Simulation summary

DFT-r2SCAN run on orthorhombic Ce2ThO6 (cerium thorium oxide) (Immm, orthorhombic) finished: formation energy from the elements = -3.9 eV per atom